orthorhombic Gd$_4$SnPTe$_2$ in No. 74 (C2/m ordering, 46% unlike pairs) was studied in PET-OMat-S (machine-learned potential), where its relative energy vs. the P2/m ordering with 46% heteroatomic pairs equals -0.278 meV/atom.